Calculated properties

- surface of amorphous Al₂O₃, initially clean, with HCl adsorbed at an areal density of 5.4 nm⁻², removal of one surface atom as H2O(g), periodic surface cell, 1.11 nm² in area: RPBE//r2SCAN+rVV10 (remark: not checked against measurements; a rebuilt layer, which a real surface needn't reach; an upper bound; one patch of a glass that a learned potential made) E_removal (easiest site found, any ligands from the surface) 0.68 eV
- β-Ga₂O₃ (010) facet (fluorinated, rearranged, F in terminal and bridging positions) after an areal HF uptake of 5.8 nm⁻², removal of one surface atom as H2O(g), periodic surface cell, 1.37 nm² in area: r2SCAN+rVV10 (remark: not checked against measurements; a rebuilt layer, which a real surface needn't reach; an upper bound) E_removal (easiest site found, any ligands from the surface) 1.42 eV
- initially clean Si(100)-p(2×2) with buckled dimers after adsorption of 5.1 HF molecules per nm², removal of one surface atom as SiF4(g), periodic surface cell, 1.18 nm² in area: RPBE//r2SCAN+rVV10 (remark: not checked against measurements; a rebuilt layer, which a real surface needn't reach; an upper bound) E_removal (easiest site found, any ligands from the surface) 1.24 eV
- Cl-adsorbed Al(111) (θ = 14.5 Cl/nm², initially adsorbate-free surface), removal of one surface atom as AlCl(g), periodic surface cell, 0.83 nm² in area: r2SCAN+rVV10 (remark: not checked against measurements; a rebuilt layer, which a real surface needn't reach; an upper bound) E_removal (easiest site found, any ligands from the surface) 2.60 eV